Calculated properties

Q: What does r2SCAN-L give for PdAuCu3In [P3m1, no. 156] (remark: doubtful: it includes the strain energy of another functional's geometry)?
A: The heat of formation is -0.09 eV per atom.

Task: estimate the DD-r2SCANH result for CH4N2Se [P2_12_12, no. 18] (3 GPa).
Answer: calculated min. direct gap 5.003 eV

Task: estimate the WC result for WCu3 [Fm-3m] (-3.6% biaxial strain in the (001) plane).
Answer: mean magnitude of the group velocity on the Fermi surface 3.349 10⁵ m/s

Task: estimate the LAK result for Lu2IrCo [P4/mmm, no. 123].
Answer: DOS near EF (about ±0.2 eV) 0.346 states/eV per atom, mean magnitude of the group velocity on the Fermi surface 5.609 10⁵ m/s, degree of spin polarisation around EF 0.71 % and largest local spin magnetic moment μ_spin 1.446 μB

Task: estimate the MACE-MPA-0 (machine-learned potential) result for BaSrScFeO6 [F-43m].
Answer: lowest zone-center optical phonon frequency (negative if imaginary) 38.09 cm^-1

Task: estimate the HSE06 result for Mn2Ga2S5 [P6_3/mmc, no. 194] (at the lattice parameters of Co2Ga2S5).
Answer: largest local spin magnetic moment μ_spin 4.449 μB

Task: estimate the r2SCAN result for NbSTe [Cm] (remark: doubtful: the average over energy may be far from the value at the Fermi level itself, and can even change the other way).
Answer: DOS near EF (about ±0.4 eV) 0.627 states/eV per atom

Task: estimate the N12 result for NiAs-type BeTe.
Answer: atomic volume 18.6 Å3/atom

Q: What does PET-OMat-S (machine-learned potential) give for Ca2SbH [P4/nmm, no. 129]?
A: The lowest zone-center optical phonon frequency (negative if imaginary) is 67.55 cm^-1.

Task: estimate the G0W0+BSE result for HfSiO4 [F-43m] (+2.4% uniaxial strain along [110], other dimensions held).
Answer: EB of the lowest-lying direct exciton 1.247 eV and real part of the complex refractive index at 589 nm with excitonic effects 1.587

Q: What does HSE06 give for SrCaNI [R3m, no. 160]?
A: The atomic volume is 24.9 Å3/atom.

Task: estimate the vdW-DF2 result for KNp2Te6 [Immm, no. 71] ((001) in-plane biaxial strain of +1%).
Answer: DOS near EF (about ±0.2 eV) 0.727 states/eV per atom and degree of spin polarisation around EF 77.36 %